First-principles data

Ge (Fd-3m) with S on 0.781% of the Ge sites (3.4×10²⁰ cm⁻³), periodic array of neutral dopants, at the undoped r2SCAN lattice by r²SCAN (remark: not checked against measurements) -> calculated bandgap shift caused solely by the dopants' lattice strain -0.009 eV
In-substituted GaSb (F-43m, 3.12% In occupancy on the Ga site, 5.5×10²⁰ cm⁻³), neutral dopants in a periodic supercell, undoped r2SCAN+rVV10 lattice parameters by r²SCAN (remark: not checked against measurements) -> calculated bandgap shift caused solely by the dopants' lattice strain -0.049 eV